Crystal, Space group, Case, Theory, Remark, Result
tetragonal CaPt2Ga2, I4/mmm, -, PBEsol, -, formation energy per atom -0.81 eV/atom
(11-20) rhombohedral silver indium selenide surface, R3m, 8.6 Å film, r2SCAN, -, surface energy σ 0.21 J m⁻²
Rb2CrH5, P4/mmm, "Cd substituting for Cr, 1 in 4", PBEsol, not the ground state, net spin magnetic moment per cell 10 μ_B; largest atomic spin magnetic moment 2.285 μ_B
rhombohedral Ge2Se3, R-3m, -, vdW-DF3-opt2, -, electronic density of states near the Fermi level (within about 0.4 eV) 0.455 states/eV per atom
YCuBi2, P4/nmm, -, r2SCAN+SOC, doubtful: it includes the strain energy of another functional's geometry, formation energy per atom -0.45 eV/atom
(11-20) rhombohedral MgSn2As2 surface, R-3m, 6.1 Å film, PBEsol, -, theoretical band gap 0.29 eV
orthorhombic BaCoGa4, Pmma, "Ni substituting for Co (Ni_{Co}), 1 in 4", r2SCAN, -, unit-cell parameter a 7.753 Å; lattice parameter b 4.006 Å; c lattice constant 7.772 Å; mean dopant-site bond length (CN = 8) 2.508 Å; relative change in mean atomic volume 0.207 %
tetragonal Y10CdAg, I4/mmm, -, HSE06, -, formation energy per atom -0.07 eV/atom
tetragonal Co2ZrSi2, I4/mmm, -, r2SCAN, -, electronic density of states near the Fermi level (within about 0.4 eV) 0.492 states/eV per atom
GeC, P3m1, "Ga substituting for Ge (site 5 of 5), 1 in 15", r2SCAN, doubtful, mean dopant-site bond length (CN = 4) 2.022 Å
SiGe, Amm2, "neutral Ge vacancy (next to 1 Ge and 3 Si), under +1.5% of biaxial strain in the (10-10) plane, 32-atom cell, Ge-rich", PBEsol, "doubtful: the cell, or its vacuum, may be too small for this result", E_form 2.75 eV
(010) monoclinic Bi3SbTe6 surface, P2_1/m, 8.6 Å film, PBEsol, -, surface energy σ 0.28 J m⁻²
Cu3Au-type PtNi3, -, "Ca substituting for Pt (Ca_{Pt}), 1 in 8", PBEsol, -, unit-cell parameter a 3.619 Å; mean dopant-site bond length (CN = 12) 2.620 Å; relative change in mean atomic volume 1.552 %
orthorhombic CsRbAs3, Fmmm, -, TASK, -, conduction-band effective mass 1.51 m₀
cubic FrCdCl3, Pm-3m, "neutral Cd vacancy (V_{Cd}), 40-atom cell", LC-ωPBE, -, theoretical widest DOS gap near the Fermi level E_F 4.853 eV; largest atomic spin magnetic moment 0.170 μ_B
HfZrIr3W, R3m, -, optB88-vdW, -, electronic density of states near the Fermi level (within about 0.4 eV) 0.789 states/eV per atom